Calculated properties

| Crystal | Symmetry | Case | Theory | Remark | Result |
|---|---|---|---|---|---|
| cubic Y2O3 | Ia-3 | Hf on Y's site next to Si on Y's site, in its lowest form at each charge | r2SCAN meta-GGA | the pair may not be bound; its two charges lie on unlike sites or axes; not checked against measurements | E(2+/0) - E_VBM 3.60 eV; rate of change with pressure of ET − EV for the (+2/0) level 29 meV/GPa; pressure coefficient of the depth of the (+2/0) charge transition level below the conduction band edge -2 meV/GPa |
| Si(111), with one H on each top Si atom | - | band of the Hf-N stretch of N bonded to two C and Hf (mixed with the rock of CH3 bonded to C; 2 modes per cell) at the reacting site after the step Si-H* + Hf(NEtMe)4 → Si-Hf(NEtMe)3* + HNEtMe, 1.2 nm² cell | r2SCAN+rVV10 | not checked against measurements; the product may have lower forms | out-of-plane IR intensity per cell 0.0 km/mol |
| BiSbTe3 | P2/m | Nb on Bi's site, an ordered alloy | DD-RSH-CAM | - | shortest Nb–Te bond length, q = -1 2.86 Å; Δr(Nb) from the lattice site, q = -1 0.21 Å |
| gaseous Ti(NH2)(NMe2)2 | - | name: amidobis(dimethylamido)titanium | binary-encounter-Bethe (BEB) theory on G0W0 levels//ωB97X-D3(BJ) | not checked against measurements | electron-impact total ionization cross section (TICS) at 50 eV 23.8 Å²; electron-impact total ionization cross section (TICS) at 70 eV 25.1 Å²; electron-impact total ionization cross section (TICS) at 100 eV 24.4 Å²; electron-impact total ionization cross section (TICS) at 200 eV 19.4 Å²; electron-impact total ionization cross section (TICS) at 500 eV 11.4 Å²; electron-impact total ionization cross section (TICS) at 1000 eV 6.94 Å² |
| 4H-SiC | - | F_C–Ga_Si pair, 4H polytype, charge +1, spin 1/2, on the hexagonal site of Si and the quasi-cubic site of C, about C1 symmetry, nucleus: F with 2 Si at 1.87 to 1.88 Å, part of the defect, 2.57 Å from the atom with the most spin | HSE06 hybrid DFT | this charge is never the stable one; in a test radical the isotropic part was over 25% off the all-electron value | principal value of A(¹⁹F) with the smallest magnitude 1605 MHz; ¹⁹F principal hyperfine coupling constant (intermediate in magnitude) 1609 MHz; ¹⁹F principal hyperfine coupling constant (largest in magnitude) 1787 MHz; AFC^core(¹⁹F) -4.21 MHz |
| interstitial Ti in amorphous AlN | - | mean of per-cell minimum-energy sites | DD-PBE0 on r2SCAN geometries | not checked against measurements; a learned potential made the glass; an electronic state is unsure | E(2+/+) - E_VBM 1.98 eV; E(+/0) - E_VBM 3.02 eV |
| formation of RhH(PH₂)Cl(CO) from RhCl(CO) and PH₃ by gas-phase oxidative addition | - | - | transition-state theory with Eckart tunneling on CCSD(T)//ωB97X-D3(BJ) | the same calculation in ωB97M-V missed its lab check on rates; in ωB97M-V at 300 °C it's limited by collisions, so only an upper bound; needs a change of spin, so may be far slower; another path, which needs no crossing of spins, may set the rate; overstated, as the saddle lies below the reactants; may be far slower at low pressure; its basis overbinds saddles with such heavy atoms, so the barrier is probably too low | log10 k (k in cm³ molecule⁻¹ s⁻¹, 100 °C, singlet path, high-pressure limit) -9.4; log10 k (k in cm³ molecule⁻¹ s⁻¹, 200 °C, singlet path, high-pressure limit) -9.3; log10 k (k in cm³ molecule⁻¹ s⁻¹, 300 °C, singlet path, high-pressure limit) -9.3; log10 k (k in cm³ molecule⁻¹ s⁻¹, 400 °C, singlet path, high-pressure limit) -9.3 |
| Zn4SeS3 | P-43m | Re on Zn's site, an ordered alloy | HSE06 hybrid DFT | - | zero-phonon energy for electron capture at a centre of charge +2 2.36 eV; reorganisation energy λ for electron capture by a centre of charge +2 0.27 eV; mean phonon energy of the q → q − 1 electron-capture transition with q = +2 30 meV; lower limit of the Huang-Rhys parameter for electron capture at q = +2 9.0; classical barrier for nonradiative electron capture in the +2 charge state 3.97 eV; emission peak energy for radiative electron capture in charge state +2 2.08 eV |
| amorphous Ga2O3 | - | O atom (bonded to 3 Ga; 3.60 Å from the defect) at an O vacancy (charge +2; the missing O was bonded to 3 Ga; nearest metals Ga at 2.1 Å, Ga at 2.1 Å, Ga at 2.2 Å, Ga at 3.1 Å and Ga at 3.1 Å) | r2SCAN meta-GGA | not checked against measurements; a learned potential made the glass; without the cell's charged background, about 0.2 eV higher per unit of positive charge; with the core hole its sign may differ | initial-state O 1s binding energy relative to the average for oxygen in the defect-free film -0.30 eV; initial-state contribution to the O 1s binding energy shift, referenced to the same atom with no defect present 0.11 eV |
| amorphous oxide of In and Zn in the atomic ratio 1:5 | - | Zn atom (bonded to 4 O; 2.40 Å from the defect) at interstitial H (charge +1; as a hydroxyl; nearest metals Zn at 2.3 Å, Zn at 2.4 Å, Zn at 2.6 Å, Zn at 2.7 Å and Zn at 2.8 Å) | LAK on r2SCAN geometries | such values missed their lab check; a learned potential made the glass; includes a lasting rearrangement of the glass | ⁶⁷Zn C_Q -20.1 MHz |
| In₃AlAs₄ | P4̄3m, No. 215 | point defect Re_In, alloy with an ordered atomic arrangement | HSE06 hybrid DFT | - | E_ZPL (hole capture, initial charge 0) 0.54 eV; Franck–Condon shift for hole capture at charge 0 0.08 eV; emission maximum assuming radiative hole capture by a center of charge 0 0.47 eV; PL band width W(300 K) for hole capture by the 0 state 0.15 eV |
| pristine Cu(111) | - | Si atom (bonded to 3 O and C) of intact adsorbed SiMe(OMe)3, adsorbed at a surface density of 1.14 × 10¹⁴ per cm² | r2SCAN on r2SCAN+rVV10 geometries | the hole is probably overscreened in this small cell | Bader charge of Si with the core hole (hole charge included) 2.97 e; increase in the adsorbate's Bader electron population with the core hole (an overestimate of the charge transfer) 0.36 |
| (Y, V) co-doped monoclinic ZrO₂ (P21/c) with 9.38% Y and 9.38% V on the cation sites | - | σ = 0, single SQS configuration, Zr₂₆Y₃V₃O₆₄ | HSE06 on r2SCAN+rVV10 geometries | not checked against measurements; the polar phase is strongly distorted | HOMO offset relative to the polar orthorhombic Pca2_1 phase, with levels aligned at the anions 0.05 eV; conduction band edge relative to that of the polar Pca21 phase, with levels aligned at the anions 0.01 eV |
| isolated Cd atom on defective free-standing ML 1T-ZrS₂ (one V_S, upper S sublayer) | - | at the highest point of the minimum-energy path through the sheet | r2SCAN+rVV10 | - | signed height from the midplane of the layer, positive above -0.35 Å; Bader effective charge of Cd, positive for electron loss 0.06 e; shortest Cd-S distance 2.54 Å; shortest Cd-Zr distance 2.69 Å; energy cost of deforming the sheet 2.30 eV |
| GaP | - | point defect Mn_Ga | DD-RSH-CAM | - | shortest Mn–P bond length, q = 0 2.42 Å; Δr(Mn) from the lattice site, q = 0 0.04 Å; shortest Mn–P bond length, q = -1 2.43 Å; Δr(Mn) from the lattice site, q = -1 0.04 Å |
| clean Rh(111) surface after uptake of 12.1 Br atoms/nm² | - | reaction Br(g) → Br(surface), A = 0.75 nm² per surface cell | rev-vdW-DF2//r2SCAN+rVV10 | r2SCAN+rVV10 missed its lab check; a rebuilt layer, which a real surface needn't reach; r2SCAN+rVV10's magnetism here may be an artefact | mean differential reaction energy over the range from zero to this coverage -2.46 eV |
| zinc blende AlP | F4̄3m, No. 216 | point defect Pd_Al | r2SCAN meta-GGA | this charge state isn't settled | palladium Bader net charge at a total defect charge of +1 0.02 e; palladium Bader net charge at a total defect charge of 0 -0.01 e |
| AlN | - | Ga_Al–Sc_Al pair, charge 0, atom: Ga with 4 N at 1.93 to 1.95 Å, part of the defect | r2SCAN ΔSCF | such values missed their lab check, which had only other elements | ΔEB(Ga 2p) relative to Ga_Al (q = 0) -0.01 eV; initial-state contribution to the Ga 2p core-level shift relative to substitutional Ga on the Al site in charge state 0 0.02 eV; final-state relaxation contribution to the Ga 2p BE shift (reference: Ga on the Al sublattice at charge 0) -0.03 eV |
| gaseous InH2Cl | - | name: chlorodihydridoindium | binary-encounter-Bethe (BEB) theory on G0W0 levels//ωB97X-D3(BJ) | not checked against measurements | kiz (Maxwellian, Te = 2 eV) 2.2e-16 m³/s; kiz (Maxwellian, Te = 3 eV) 1.9e-15 m³/s; kiz (Maxwellian, Te = 5 eV) 1.3e-14 m³/s; kiz (Maxwellian, Te = 10 eV) 6.4e-14 m³/s |
| single Co adatom on the Mo_0.75Ti_0.25 top layer of Mo(110) | - | - | DFT (PBEsol) | not checked against measurements; functionals disagree on its spin; the added element's arrangement is assumed | ΔE_hop, easy direction 0.693 eV |
| rutile SnO2 | P42/mnm | F on O's site next to Zn on Sn's site, charge 0, spin 1/2, about Cs symmetry, nucleus: Sn with 6 O at 2.06 to 2.07 Å, 4.81 Å from the atom with the most spin, mean of 2 alike | HSE06 hybrid DFT | the isotropic part lacks core polarization | ¹¹⁹Sn isotropic hyperfine parameter 12.0 MHz; anisotropic part (A∥ − a)/2 of the ¹¹⁹Sn hyperfine interaction -0.81 MHz |
| alpha-Al₂O₃ | - | Hf_Al–Mg_Al pair, charge +1, spin 1/2, about C1 symmetry, nucleus: Mg with 6 O at 1.89 to 2.36 Å, part of the defect, 2.36 Å from the atom with the most spin | r2SCAN on HSE06 geometries | the isotropic part lacks core polarization | ²⁵Mg Fermi contact term a_iso 1.72 MHz; axial component b of the ²⁵Mg hyperfine tensor (A∥ = A_iso + 2b) -0.34 MHz |
| amorphous In-Ga-Zn oxide (In:Ga:Zn = 2:3:1) | - | Zn atom (bonded to 4 O; 3.20 Å from the defect) at interstitial H (charge +1; as a hydroxyl; nearest metals Ga at 2.6 Å, In at 2.7 Å, In at 2.7 Å, Zn at 3.2 Å and Ga at 3.2 Å) | LAK on r2SCAN geometries | such values missed their lab check; a learned potential made the glass; includes a lasting rearrangement of the glass; the sign means little, as η is near 1 | ⁶⁷Zn C_Q 29.1 MHz |
| hydroxylated bixbyite In2O3(111), with 3.4 bridging OH per nm² | - | etch step *In + *OH + HF(g) + NH3(g) → *In-F + H2O(g) + NH3(g) (HF turning OH into H2O, with NH3 as the proton's relay), 1.78 nm² cell | r2SCAN+rVV10 | the saddle covers only a later part of the step; so low a frequency is only rough | lower bound on the wavenumber of the unstable (imaginary) mode at the TS 101 cm^-1 |